Compound & System & Method & Local moment of the impurity atom [μ_B] & Difference in total spin moment between the defective and perfect supercells, M(defect) − M(perfect) [μ_B] \\
\hline
face-centered cubic cobalt & P$_\text{Co}$ & PBEsol & 0.0 & -3.4 \\